Computed values

DFT (r2SCAN) gives 4H-SiC (P63mc) with Ge on 2.78% of the C sites (1.3×10²¹ cm⁻³) (periodic array of neutral dopants, site beside 4 Si (quasi-cubic), at the undoped r2SCAN lattice, site symmetry 3m) (remark: not checked against measurements; another form is close in energy, and other methods may prefer it) an average Ge nearest-neighbor distance of 2.151 angstrom, a shortest bond length around Ge of 2.149 angstrom, a maximum nearest-neighbour distance of Ge of 2.157 angstrom, a Ge displacement from the substitutional site of 0.03 angstrom, a mean NN distance dNN of the replaced atom (undoped host) of 1.887 angstrom and a ⟨Δa/a⟩ expected on full cell relaxation of 0.759 %.